At the PET-MAD-S 1.6 (machine-learned potential) level, Ta3Pd2 (No. 139) shows a mean atomic volume of 16.7 Å3/atom.
According to GGA-PBEsol, TaAu4 (No. 12) (in the VAu4 lattice) has an electronic density of states near the Fermi level (within about 0.4 eV) of 0.691 states/eV per atom and a maximum zone-centre vibrational frequency of the computational cell of 168.8 1/cm.